First-principles data

## bare Al(111), band of the Al-Mo stretch of Mo bonded to four Al and four Cl (mixed with the motion of the slab's own bonds; Al-Cl stretch of Cl bonded to Al and Mo; one mode per cell) at the reacting site after the step MoCl5 → MoCl4* + Cl*, 1.1 nm² cell
r2SCAN+rVV10 results
remark: such values missed their lab check in r2SCAN+rVV10; the product may have lower forms
ν̃_harm: 337 cm^-1

## hydroxylated monoclinic HfO2(001), with 7.6 bridging OH per nm², N atom (bonded to 2 C and Hf; one of 2 alike) of intact adsorbed Hf(NMe2)4, coverage 0.95 per nm²
r2SCAN ΔSCF on r2SCAN+rVV10 geometries results
remark: its lab check passed, but had no case like this; at best metastable, as a reacted form is lower
N 1s BE (vs. E_vac of the adsorbate-free surface, one-point calibration to experiment): 402.66 eV

## MgO (Fm-3m), decohesion between adjacent (211) planes, cleaved between atomic layers 0.86 Å apart, each surface terminated by both Mg and O
PBEsol on rescaled r2SCAN geometries results
remark: not checked against measurements; the clean faces are a reconstruction, which may need heat to form
relaxed cleavage energy (sum over both faces, 1×1 cell): 5.89 J/m^2

## single SnSe sheet adopting the SnS crystal structure, at -2% strain along the armchair axis with the other axis held, in a form that is relaxed from a start with the two planes slid opposite ways, and the metals close together between the chalcogens, on the polar form's lattice
LDA results
remark: not checked against measurements; it has no polar well
energy relative to the polar phase: 367.41 meV per 4-atom cell